DFT results

r2SCAN gives Sc3Zr2N4 (space group C2/m, monoclinic) a unscreened plasma energy of free electrons of 2.94 eV, a least unscreened plasma energy over polarisations of 2.83 eV, a lowest plasmon of 13.41 eV, a plasmonic quality −ε1/ε2 at 633 nm of 0.01, a sunlight absorbed by an opaque piece of 51 % and a daylight through a 10 nm film of 37 %.